Computed values

InGaZnO4 (amorphous), Zn atom (bonded to 5 O; to 4 O without the defect; 3.68 Å from the defect) at interstitial H (charge -1; as a hydroxyl; nearest metals Zn at 2.4 Å, Ga at 2.5 Å, Ga at 2.7 Å, Zn at 2.9 Å and Zn at 2.9 Å) by r2SCAN (remark: not checked against measurements; a learned potential made the glass; it may ionize in a larger cell; metals trap two of the electrons, and in HSE06 such forms are almost never as stable as charge +1; without the cell's charged background, about 0.2 eV higher per unit of positive charge; with the core hole its sign may differ) -> initial-state Zn 1s binding-energy shift (relative to its element's mean in the defect-free film) -0.19 eV, initial-state Zn 1s binding-energy shift (relative to the same atom without the defect) -0.39 eV
amorphous phase of MgSiO3, reaction Si-O + H2O → Si-OH + H-O of one molecule with one Si-O bond, at one 1.62 Å bond picked as typical, with the attacked Si bonded to 4 O, and the leaving O to 1 Si and 2 Mg at angles of 98° and 130° to the bond, with the molecule beside it, before it reacts by r²SCAN+rVV10 (remark: a learned potential made the glass; other bonds change too) -> distance from the attacked Si to the leaving O 1.60 Å, distance from the attacked Si to the molecule's O 4.07 Å, distance from the molecule's O to the transferred H 0.99 Å, distance from the leaving O to the transferred H 3.18 Å
Si(001)–Si3N4 interface, N atom (bonded to 3 Si at 1.69 to 1.85 Å; 3.3 Å from the defect's centre; 2.0 Å into the amorphous Si3N4 from the interface) at interstitial H (charge -1; 1.1 Å into the amorphous Si3N4 from the interface) in a stack by PBEsol ΔSCF on HSE06 geometries (remark: atoms' shifts narrowly missed their lab check; one small model of the interface) -> core-level N 1s binding-energy shift (relative to the mean line inside the amorphous Si3N4 without the defect) -1.39 eV, initial-state part of the N 1s shift (relative to the mean line inside the amorphous Si3N4 without the defect) -1.27 eV, final-state (screening) part of the N 1s shift (relative to the mean line inside the amorphous Si3N4 without the defect) -0.12 eV
monolayer α-In2Se3, at +2% biaxial strain, uniform polarization reversal at fixed lattice, starting with the fourfold metal below and sixfold above, s is the path length over all atoms by r²SCAN+rVV10 (remark: not checked against measurements) -> height of the middle anion above the metals' mean at s = 2.01 Å 0.13 Å, height of the middle anion above the metals' mean at s = 2.3 Å 0.06 Å, height of the middle anion above the metals' mean at s = 2.55 Å 0.00 Å
single Sb atom on freestanding 1H-WS2 monolayer with two adjacent S column vacancies (four S atoms missing), adsorption minimum, periodically repeated 77-atom sheet by HSE06+rVV10 on r²SCAN+rVV10 geometries -> highest filled level relative to the vacuum (on the atom's side) -5.98 eV, lowest empty level relative to the vacuum (on the atom's side) -5.28 eV
amorphous Ga-Zn mixed oxide with a molar Ga-to-Zn ratio of 2:1, O atom (bonded to 2 Ga and 2 Zn; 3.84 Å from the defect) at an O vacancy holding two H (charge +2; as one H on metal and a hydroxyl; the missing O was bonded to 3 Ga; nearest metals Ga at 1.6 Å, Ga at 2.0 Å, Ga at 2.3 Å, Zn at 3.1 Å and Ga at 3.2 Å) by r2SCAN (remark: not checked against measurements; a learned potential made the glass; without the cell's charged background, about 0.2 eV higher per unit of positive charge; with the core hole its sign may differ) -> initial-state O 1s binding-energy shift (relative to its element's mean in the defect-free film) -0.11 eV, initial-state O 1s binding-energy shift (relative to the same atom without the defect) 0.03 eV
polar orthorhombic (Pca21) HfO2 with Ca on 3.12% of the cation sites and compensating vacancies on 1.56% of the O sites, (111) film at -3% biaxial strain, one quasi-random Hf31CaO63 cell, single domain, axis 1 the long one and 3 along the polarization as counted from fluorite by r²SCAN+rVV10 -> clamped-ion piezoelectric constant e33 0.58 C/m², internal-strain part of the piezoelectric constant e33 -2.65 C/m², clamped-ion elastic constant C33 480 GPa
TiCp2Cl2 adsorbed on hydroxylated α-Al2O3(0001), with 15.3 bridging OH per nm², coverage 0.73 × 10¹⁴ cm⁻², molecular state by ωB97M-V//r²SCAN+rVV10 (remark: not checked against measurements) -> adsorption energy (negative if bound) -1.09 eV
AlB2-type scandium diboride, crystal structure from r2SCAN by r²SCAN + Boltzmann transport with a constant relaxation time (remark: this method missed its lab check on Hall coefficients for a constant mean free path; a component's sign depends on the scattering that is assumed) -> ordinary weak-field Hall coefficient at 295 K (negative if electron-like) (field along a) 1.04 ×10⁻¹⁰ m³/C, ordinary weak-field Hall coefficient at 295 K (negative if electron-like) (field along c) 0.507 ×10⁻¹⁰ m³/C, ordinary weak-field Hall coefficient at 295 K (negative if electron-like) (averaged over directions) 0.860 ×10⁻¹⁰ m³/C
an adatom of Ti on free-standing monolayer h-BN by r²SCAN+rVV10 (remark: the electrons may not be bound; such values missed their lab check) -> transition level above valence band (0/-1) 5.35 eV, transition level relative to the vacuum level (0/-1) -0.69 eV
P4mm PbTiO3(001) ferroelectric capacitor with SrO-terminated SrRuO3(001) top and bottom electrodes in short circuit, 25 cation planes thick, ending in TiO2, cubic perovskite SrRuO3 strained to fit the film, abrupt single-domain model, planes counted from the interface that the polarization points away from by r²SCAN+rVV10 (remark: not checked against measurements) -> out-of-plane polar cation-anion offset in cation plane 25 0.17 Å
2H-WS2 (P63/mmc) with Ta on 3.12% of the W sites (5.7×10²⁰ cm⁻³), bulk layered crystal, periodic array of neutral dopants, at the undoped r2SCAN+rVV10 lattice, no spin-orbit coupling by TASK on r²SCAN+rVV10 geometries (remark: not checked against measurements) -> energy of the conduction valley at 0.25 of the way from K to H relative to the band edge (undoped host) 0.022 eV, change on doping in the energy of the conduction valley at 0.25 of the way from K to H relative to the band edge 0.020 eV
alpha-quartz SiO2 (P3221), B on Si's site next to N on O's site, charge +1, spin 1/2, about C1 symmetry, nucleus: Si with 3 O at 1.59 to 1.60 Å and 1 N at 1.89 Å, 1.89 Å from the atom with the most spin by PBEsol on HSE06 geometries (remark: the isotropic part lacks core polarization) -> isotropic ²⁹Si hyperfine coupling a 21.7 MHz, axial ²⁹Si hyperfine coupling b (A∥ = a + 2b) 0.48 MHz
a free-standing (-111) film of 5 cation layers cut from monoclinic (P21/c) HfO2, with 4 H2O taken up on each face per 44 Å² cell by PBEsol on r²SCAN+rVV10 geometries (remark: not checked against measurements; some molecules are loosely bound and turn easily; sensitive to the arrangement of H) -> magnitude of the difference between its faces' vacuum levels 0.06 eV
SiH3SiHSiH3 adsorbate on the silicon-terminated (111) face of C54-structured TiSi2 already covered by 8.8 additional silicon atoms per square nanometer, supercell area of 1.36 nm² by RPBE//rev-vdW-DF2 (remark: the same calculation in rev-vdW-DF2 missed its lab check on clean surfaces) -> formation energy (against SiH4(g) and H2(g)) 0.03 eV, change in adsorption energy from the clean surface (positive if weaker) -0.23 eV
gaseous BeI2⁺, doublet, cation of: beryllium diiodide by ωB97X-D3(BJ) -> harmonic wavenumber (mode 1 of 4 in ascending order) 74 cm-1, harmonic wavenumber (mode 2 of 4 in ascending order) 121 cm-1, harmonic wavenumber (mode 3 of 4 in ascending order) 142 cm-1, harmonic wavenumber (mode 4 of 4 in ascending order) 772 cm-1
alpha-germanium monotelluride (R3m), Sn-for-Ge substitution (SnGe) by HSE06 (remark: this method missed its lab check) -> only stable charge 0.00 e
solid In(dmap)2Cl, molecular crystal, space group P-1, 2 formula units per primitive cell, hypothetical packing copied from the Ga analogue by rev-vdW-DF2 -> mean In-Cl bond length 2.410 Å, mean In-O bond length 2.080 Å, mean In-N bond length 2.330 Å, shortest intermolecular O-H contact 2.23 Å, shortest intermolecular Cl-H contact 2.78 Å, shortest intermolecular C-H contact 2.86 Å
gas-phase reaction La(iPrCp)3 + HF → La(iPrCp)2F + iPrCpH by transition-state theory on r²SCAN-D4//PBE0-D3(BJ) (remark: not checked against measurements; the saddle lies below the separated products; the reactants first form a complex; the barrier from the reactants' complex may be much higher) -> log10 of the rate per molecule in s⁻¹ under 100 Pa of the co-reactant (300 °C) 6.2, log10 of the rate per molecule in s⁻¹ under 100 Pa of the co-reactant (400 °C) 5.7
CeO2 (Fm-3m), fluorite-type structure, in shear on (001) along [110], other stresses relaxed by RPBE (remark: past the first instability in r2SCAN) -> true shear stress (at 24.5% shear strain) 6.60 GPa, true shear stress (at 28% shear strain) 6.38 GPa
hydrogenated amorphous SiCN with 39 atomic percent hydrogen (simulated as Si36N22C28H54), reaction Si-CH3 + HCl → Si-Cl + CH4 of one molecule with one Si-CH3 bond, prior to the molecule's approach to one 1.86 Å bond taken as typical, where the attacked silicon bonds to 2 N and 2 C and the departing carbon to 3 H and 1 Si, making angles of 110°, 110° and 113° with the bond by r²SCAN+rVV10 (remark: the glass is a bond-switching model) -> Bader charge of the attacked Si 2.97 e, Bader charge of the leaving C -0.70 e
4H-SiC/SiO2 heterostructure formed on the polar faces (model no. 3), O atom (bonded to 2 Si at 1.62 to 1.63 Å with an angle of 125°; 5.0 Å into the amorphous SiO2 from the interface at the Si face (0001) of 4H-SiC) in a stack by r²SCAN ΔSCF on HSE06 geometries (remark: atoms' shifts narrowly missed their lab check; one small model of the interface) -> core-level O 1s binding-energy shift (relative to the mean line inside the amorphous SiO2) -0.13 eV
TiO2 (anatase), epitaxial (101) film at -2% misfit strain, C2/m symmetry, axes referred to the undistorted anatase cell by PBEsol (remark: the same calculation in PBEsol on the r2SCAN+rVV10 structure missed its lab check) -> optical permittivity along a 6.62, optical permittivity along b 7.03, optical permittivity along c 6.20
(001) face of silicon (2×1 structure, rest of the surface covered with H), band of the rock of GeH3 bonded to Si (mixed with the motion of the slab's own bonds; 4 modes per cell) at the reacting site after the step Ge2H6(g) → GeH3* + GeH3* (at the two atoms of one dimer (bare Si and bare Si)), 2.4 nm² surface cell by r²SCAN+rVV10 (remark: the product may have lower forms) -> share of the named motion in the band 66 %